Calculations on Tl2Ba2CuO6 (Cmce) (-2.4% biaxial strain in the (001) plane) with PBE yield a longest distance from Tl to its first shell of neighbours of 2.085 Å.